Computed values

Crystal & Symmetry & Functional & Largest phase-matchable effective SHG coefficient at 1064 nm [pm/V] \\
\hline
ordered Hf$_{0.25}$Zr$_{0.75}$O$_{2}$ & #121 & Miller's rule for second-harmonic generation (r²SCAN's χ⁽²⁾, scaled to HSE06's gap) & 0.38 \\
Zr3GeO8 & I-42m & Miller's rule for second-harmonic generation (r²SCAN's χ⁽²⁾, scaled to HSE06's gap) & 2.13 \\
ordered Hf$_{0.875}$Zr$_{0.125}$O$_{2}$ & #1 & Miller's rule for second-harmonic generation (r²SCAN's χ⁽²⁾, scaled to HSE06's gap) & 2.41 \\